First-principles data

According to PBEsol, ZnSiO3 in R32, #155 has a CBM effective mass of 0.32 mₑ. At the PBE level, GaB3P4 in P-43m shows a CBM effective mass of 0.25 mₑ.